Computed values

Q: What does r2SCAN give for Li4Cu2S3 (Cmcm, orthorhombic)?
A: The r2SCAN-calculated ε_inf is 4.86.

Q: What does r²SCAN+rVV10 give for cesium cadmium triiodide (P-1, triclinic)?
A: The computed band-gap energy is 1.60 eV.